DFT results

cubic carbon (Fd-3m), S_{C}, charge -1, spin 1/2, about C2v symmetry, nucleus: C with 4 C at 1.54 to 1.55 Å, 4.57 Å from the atom with the most spin, mean of 2 alike | HSE (remark: probably depends on the cell's size) | isotropic ¹³C hyperfine coupling constant: 15.6 MHz | ¹³C anisotropic hyperfine parameter b (A∥ = a + 2b): -0.13 MHz | spin density integrated over the atom's Voronoi cell: 0.004 electrons | s contribution to the site's PAW-sphere spin magnetisation: 0.002 electrons
4H-silicon carbide, B_{Si}-Mg_{Si} complex, 4H polytype, charge +1, spin 1, on the quasi-cubic site of Si and the quasi-cubic site of Si, about C1 symmetry, nucleus: C with 4 Si at 1.88 to 1.90 Å, 2.93 Å from the atom with the most spin | r²SCAN on HSE06 geometries (remark: in a test radical the isotropic part was over 25% off the all-electron value) | isotropic ¹³C hyperfine coupling constant: 8.02 MHz | ¹³C anisotropic hyperfine parameter b (A∥ = a + 2b): 3.31 MHz